With RPBE//rev-vdW-DF2, we obtain for the step SiH$_4$* + F* → SiH$_3$* + HF* on ZrSi$_2$(021) in the setting with c < a < b, Si-terminated (remark: only an estimate, as no saddle converged) a transition-state energy relative to the separately adsorbed reactants of 1.06 eV.
Calculations on the reaction Si-N + HBr → Si-Br + H-N of one molecule with one Si-N bond in Si$_4$O$_5$N$_2$ with an amorphous structure (at one Si–N bond (1.75 Å) chosen for its low-lying transition state, where the attacked Si has 2 O and 2 N neighbors and the leaving N has 3 Si, at 115° and 129° to the bond) with transition-state theory on r2SCAN+rVV10 (remark: not checked against measurements; a learned potential made the glass; the attacked bond doesn't fully break; no tunnelling or back reaction) yield a base-10 logarithm of the ZPE-inclusive rate prefactor in s⁻¹ at 900 °C of 12.7.
With binary-encounter-Bethe (BEB) theory on Hartree-Fock orbitals with an ωB97M-V threshold, we obtain for gaseous BMe3(PH3) (name: trimethyl(phosphine)boron) (remark: not checked against measurements) a Maxwellian electron-impact ionization rate coefficient at T$_e$ = 2 eV of 4e-16 m³/s and a Maxwellian electron-impact ionization rate coefficient at T$_e$ = 3 eV of 3.3e-15 m³/s.
With HISS, we obtain for interstitial O in amorphous In-Ga-Zn oxide (In:Ga:Zn = 4:2:3) (at a site where it rests at charge 0 as a peroxide ion, with O bonded to In at 2.14 Å, In at 2.25 Å, In at 2.34 Å, and O bonded to In at 2.15 Å, Fermi level at the conduction band minimum, against ½O2) (remark: a learned potential made the glass; not checked against measurements, and a related check on crystals missed; one site in one model) a formation energy of the defect in the 0 charge state of 0.89 eV.
With ωB97M-V/C-PCM//B3LYP-D4, we obtain for Si–N bond cleavage in the silicon nitride cluster model SiF$_3$-NHSiH$_3$ by two HF molecules in aqueous solution (3 additional explicit water molecules, 1 M preassociated etchant, associative pathway) (remark: this method missed its lab check; no saddle was found, so a constrained structure stands in for it) a ΔG(TS4) vs. separated reactants (Si–N cleavage, 25 °C) of -6.0 kJ/mol.
With RPBE//rev-vdW-DF2, we obtain for CH$_3$(a) → CH$_2$(a) + H(a) on the Al-terminated (10$\bar{1}$1) face of Ni$_2$Al$_3$ (remark: not checked against measurements) a reaction energy relative to isolated adsorbed species, without coadsorbate interactions of 0.02 eV.
With all-electron r2SCAN ΔSCF on r2SCAN+rVV10 geometries, we obtain for a C atom (bonded to H and 2 C; C-C 1.35 to 1.46 Å; the lower in binding energy of 2 such) of gaseous 1-methylcyclopentadiene (MeCpH) (isolated molecule) a shift in C 1s core ionisation energy relative to carbon attached to 4 H in CH$_4$ gas of -0.95 eV.
With LAK on r2SCAN geometries, we obtain for a Zn atom (bonded to 5 O; 2.29 Å from the defect) at interstitial H (charge -1; as H on metal; nearest metals Ga at 1.5 Å, Zn at 2.3 Å, Ga at 3.1 Å, Ga at 3.2 Å and Ga at 3.2 Å) in amorphous InGaZnO_x (In/Ga/Zn molar ratio 1/2/1) (remark: such values missed their lab check; a learned potential made the glass; usually not the lowest form at this charge; the sign means little, as η is near 1) a ⁶⁷Zn quadrupolar coupling constant C_Q of 17.0 MHz.
Calculations on a surface Ga atom (bonded to 3 As, and to N of the adsorbate; 0.4 Å below the adsorbate-free surface's top heavy atom) beside intact adsorbed NH3 on GaAs(110) (clean surface) (0.74 nm⁻² coverage) with r2SCAN+rVV10 yield a shortest Ga–As bond of 2.44 Å, a d$_{max}$(Ga–As) of 2.45 Å and a bond length between surface Ga and adsorbate N of 2.10 Å.
With DFT-r2SCAN, we obtain for a single interstitial Zr atom in a-Ru$_{50}$Zr$_{50}$ (starting positions at the largest voids, after relaxation, mean over sites) (remark: not checked against measurements; a learned potential made the glass) a formation energy in the Zr-rich limit (bulk Zr reference) of 0.06 eV.
With rev-vdW-DF2//r2SCAN+rVV10, we obtain for the reaction Al(tfac)* + F* + Htfac(g) → Al(tfac)2* + HF(g) (tfac = trifluoroacetylacetonate) at a top Al atom (originally bonded to 5 F) on α-AlF3(01-12) at its fivefold site (1.92 nm² cell) (remark: not checked against measurements; a state may be metastable) a ΔE of ligand uptake of 0.87 eV.
With HSE06 ΔSCF on r2SCAN+rVV10 geometries, we obtain for a Cl atom (bonded to Hf, and to Hf of the surface; accepting an H bond from N; one of 2 alike) of intact adsorbed HfCl4 on aminated (001)-oriented monoclinic HfO$_2$ with surface densities of 3.8 nm⁻² for bridging NH$_2$ and 3.8 nm⁻² for bridging OH (0.95 nm⁻² coverage) (remark: its lab check passed, but had no case like this; the surface is metastable, as it has a lower form) a binding energy E$_b$ of the chlorine 2p3/2 level with respect to the vacuum level of the surface without adsorbates (calibrated to one measured line) of 203.12 eV.
With DFT-HSE06, we obtain for Al on Hf's site next to Ga on Hf's site in HfZrO4 [Pc] (polar orthorhombic phase, Hf and Zr in alternate (001) planes, charge -1, spin 1/2, about C1 symmetry, nucleus: Ga with 4 O at 1.90 to 1.96 Å, part of the defect, 2.76 Å from the atom with the most spin) (remark: this charge is never the stable one; the isotropic part lacks core polarization) a gallium-69 contact hyperfine constant of -14.5 MHz and a b(⁶⁹Ga) (axial hf term, A∥ = a + 2b) of 0.47 MHz.
With rev-vdW-DF2, we obtain for a cluster of 5 iron atoms on the otherwise adsorbate-free (110) face of rutile TiO$_2$ (before reaction with the surface) (remark: the same calculation in r2SCAN+rVV10 missed its lab check; depends on the slab's thickness) an E(heaped or upright) − E(flat-lying) of -0.46 eV.
Calculations on InCl$_3$ + HBr → InBrCl$_2$ + HCl (gas-phase protonolysis) with transition-state theory with Eckart tunneling on PBE0-D3(BJ)//ωB97X-D3(BJ) (remark: the same calculation in ωB97M-V missed its lab check on rates; overstated, as the saddle lies below the reactants) yield a log10 rate constant (cm3 molecule-1 s-1, 100 °C, high-P limit) of -9.7, a log10 rate constant (cm3 molecule-1 s-1, 200 °C, high-P limit) of -10.2, a log10 rate constant (cm3 molecule-1 s-1, 300 °C, high-P limit) of -10.6 and a log10 rate constant (cm3 molecule-1 s-1, 400 °C, high-P limit) of -10.9.
With BEEF-vdW on rescaled rev-vdW-DF2 geometries, we obtain for near-surface N out-diffusion in Rh(100) (least strongly bound atom of the N adlayer (5.2 nm⁻², 3 per cell), from its lowest-energy site within 2.15 Å below the surface to its lowest-energy adsorption site, other adatoms remaining on the surface) (remark: not checked against measurements) an overall barrier height excluding zero-point energy of 0.14 eV.
Calculations on the product complex of the gas-phase abstraction RhF6 + GeH3 → RhF5 + GeH3F (triplet) with ωB97X-D3(BJ) yield a Rh–F distance (bond broken in the reaction) of 2.06 Å, a Mayer bond order of the Rh–F bond broken in the reaction of 0.33, a r_Ge–F (bond formed during the reaction) of 1.84 Å and a MBO of the Ge–F bond that forms in the reaction of 0.59.
Calculations on gaseous Hf(CH3)2Cp(OH) with ωB97X-D3(BJ) yield a magnitude of the dipole moment of 2.06 D.
With r2SCAN on r2SCAN+rVV10 geometries, we obtain for the reaction Si-C + H2S → Si-SH + H-C of one molecule with one Si-C bond in hydrogenated amorphous silicon carbide (SiC:H) with 42% H (modelled as Si40C44H60) (mean over 3 typical bonds) (remark: barely checked against measurements; the glass is a bond-switching model; probably about 0.2 eV too low, to judge by coupled cluster on molecules; many such bonds gave no path) an energy of the activated complex relative to the free gas and the bare glass of 3.54 eV and a barrier to reaction from the molecule's energetically most favourable state beside the bond of 2.95 eV.
Calculations on MoO$_2$Cl$_2$(a) → MoO$_2$Cl(a) + Cl(a) on the Mo(321) surface with a preadsorbed boron density of 16.2 atoms/nm² (surface cell area 1.11 nm²) with harmonic transition-state theory on optB88-vdW//rev-vdW-DF2 (remark: the same calculation in rev-vdW-DF2 missed its lab check on clean surfaces' barriers; the barrier may be far too high, as the path may not begin at the reactant's lowest pose; the search may have missed a lower arrangement of the layer; may be too fast, as any rise to the separated fragments isn't counted) yield a log10 of the reactive sticking coefficient at 300 °C of 0.0.
Calculations on O on N's site next to interstitial H in β-Si3N4 [P63/m] (on the N site with 3 Si neighbours at a mean 1.74 Å, net spin 1 μB at charge -1 and 0 μB at charge -2, in a metastable form at charge -1) with DD-r2SCAN (remark: one charge is never the lowest (negative U); it has rearranged away from the named sites; the pair isn't bound at some charges; one vibration describes it poorly; such values missed their lab check) yield a S$_{HR}$ in charge state -1, from the geometry of charge state -2 of 35, a ħΩ (charge -1, -1/-2 configuration coordinate) of 53 meV, a S$_{HR}$ in charge state -2, from the geometry of charge state -1 of 45, a ħΩ (charge -2, -1/-2 configuration coordinate) of 43 meV and an emission linewidth at 0 K for hole capture by the -2 charge state of 0.52 eV.
With ωB97M-V//r2SCAN+rVV10, we obtain for the reaction Ni* + 2 F* + 2 H(Me2amd)(g) → Ni vacancy + Ni(Me2amd)2(g) + 2 HF(g) (Me2amd = N,N'-dimethylacetamidinate) at a top Ni atom (originally bonded to 5 F) on NiF2(110) (1.20 nm² cell) (remark: r2SCAN+rVV10 missed its lab check on which materials etch) an overall reaction energy per atom removed of 5.06 eV.
With PBE0-D3(BJ)/SMD//B3LYP-D4, we obtain for the cleavage of the In–O bond by H$_2$O$_2$ (O–O bond retained) in water for the InF$_2$(H$_2$O)-OIn(OH)$_2$(H$_2$O) cluster model of In$_2$O$_3$ (explicit solvation by 3 further H2O, 1 mol dm⁻³ etchant, mechanism in which the metal first coordinates the new ligand) (remark: this method missed its lab check; the change with temperature is unreliable; a structure keeps a stray imaginary mode; the metal has fewer neighbors than in many solids, so may react far more easily than its film; the metal may hold too few waters; ωB97M-V's barriers on metals are below measured ones; forms with a further bridge, which can be much lower, were left out) a log10(k$_{Eyring}$/s⁻¹) per bond at 80 °C with 1 mol/L etchant of 6.2.
Calculations on HCl* dissociation into Cl* and H* on N-precovered, Si-terminated tetragonal WSi$_2$(112) (7.2 N/nm²) (surface cell area 1.24 nm²) with harmonic transition-state theory on RPBE//rev-vdW-DF2 (remark: the saddle has no imaginary mode on a rigid slab; the surface itself rearranges; any barrier to entering the layer is left out) yield a log10 of the reactive sticking coefficient at 300 °C, neglecting site blocking by the layer of -4.7.
Calculations on the ligand transfer F* + Al(CH3)3 → CH3* + AlF(CH3)2, which hands CH3 to a top Sc atom (originally bonded to 5 F; already with 1 CH3 in place of as many F) on five-coordinate site of ScF$_3$(100) (1.62 nm² surface cell) with HSE06-D3(BJ)//r2SCAN+rVV10 (remark: r2SCAN+rVV10 missed its lab check on barriers; a higher saddle may lie on the way; a lower path may exist; the barrier may be largely the molecule's release from another site; the saddle may be that of another motion) yield an E(TS) − E(adsorbed state) of 1.42 eV, a relative energy of the transition state, with the separated reactants as zero of -0.36 eV, an energy barrier of the back reaction from the adsorbed products of 0.36 eV and an effective activation energy E$_a$,eff (largest uphill climb from any state to a later one, desorption included) of 3.19 eV.
Calculations on a Zn atom (neighbours O at 1.97, 2.02, 2.03 and 2.03 Å; nearest metal Zn at 2.69 Å; 2.05 Å from the defect) at an O vacancy holding one H (charge 0; as H on metal; the missing O was bonded to 4 Zn; nearest metals Zn at 1.9 Å, Zn at 2.1 Å, Zn at 2.1 Å, Zn at 2.7 Å and Zn at 3.3 Å) in non-crystalline In-Zn oxide of metal composition In:Zn = 1:3 with LAK on r2SCAN geometries (remark: not checked against measurements; a learned potential made the glass; the structure isn't a minimum in HSE06; it may ionize in a larger cell; the isotropic part lacks core polarization; this form is never the stable one in HSE06) yield an isotropic ⁶⁷Zn hyperfine coupling constant of 18.4 MHz, a ⁶⁷Zn hyperfine tensor eigenvalue closest to zero of 17.7 MHz, a ⁶⁷Zn hyperfine tensor eigenvalue of second-largest magnitude of 17.9 MHz and a zinc-67 principal hyperfine parameter A of largest magnitude of 19.7 MHz.
With HSE06 ΔSCF on r2SCAN+rVV10 geometries, we obtain for an O atom (in a molecule with no bond to the surface; bonded to C; one of 2 alike) of intact adsorbed CoCp(CO)2 on amorphous InGaZnO4 with 6.9 OH per nm² (coverage 0.86 per nm²) (remark: its lab check passed, but had no case like this; one small patch, and a learned potential made the glass; the surface is metastable, as it has a lower form) a binding energy E$_b$ of the oxygen 1s level with respect to the vacuum level of the surface without adsorbates (calibrated to one measured line) of 538.74 eV and an O 1s chemical shift referenced to the substrate's own O 1s line of 4.20 eV.
Calculations on F-43m GaP containing 3.9×10²⁰ cm⁻³ of Te_P defects (1.56% of P sites) (periodically doped with neutral impurities, r2SCAN cell parameters from before doping, excluding SOC) with LAK on r2SCAN geometries (remark: not checked against measurements; the sampled k-points may miss some valleys) yield an E$_F$ − E$_{CBM}$ of 0.135 eV.
Calculations on an O atom (bonded to 2 Ga and 1 Zn at 1.85 to 2.00 Å) in amorphous InGaZnO_x (In/Ga/Zn molar ratio 1/3/2) (melt-quench model no. 8, without defects) with DFT-r2SCAN (remark: such values missed their lab check; a learned potential made the glass) yield a NQCC C_Q for ¹⁷O of 4.99 MHz and an asymmetry η$_Q$ of the quadrupole coupling tensor of 0.28.
With r2SCAN ΔSCF on HSE06 geometries, we obtain for a Si atom (bonded to 3 O at 1.61 to 1.64 Å and 1 Si at 2.44 Å; 1.4 Å from the defect's centre; 4.3 Å into the amorphous SiO2 from the interface) at an O vacancy (charge 0; 4.8 Å into the amorphous SiO2 from the interface) in a stack of amorphous SiO$_2$ with an amorphous Al$_2$O$_3$ overlayer (remark: atoms' shifts narrowly missed their lab check; one small model of the interface; the frozen core made Si's shifts 12% too large in test molecules) a ΔE$_B$(Si 2p) relative to the same atom in the defect-free system of -0.66 eV.
With HSE06 ΔSCF on r2SCAN geometries, we obtain for a N-for-O substitution neighboring a H interstitial defect in α-quartz GeO$_2$ [P3$_1$21, trigonal] (charge 0, atom: Ge with 3 O at 1.76 Å and 1 N at 1.81 Å, 1.8 Å from the defect) (remark: such values missed their lab check) a ΔE$_B$(Ge 2p) relative to the perfect crystal of -0.27 eV.
With DFT-r2SCAN, we obtain for an O atom (bonded to 1 In and 2 Ga at 1.84 to 2.12 Å) in non-crystalline In-Ga oxide of metal composition In:Ga = 1:5 (melt-quench model no. 4, without defects) (remark: such values missed their lab check; a learned potential made the glass) a NQCC C_Q for ¹⁷O of 5.41 MHz and an asymmetry η$_Q$ of the quadrupole coupling tensor of 0.18.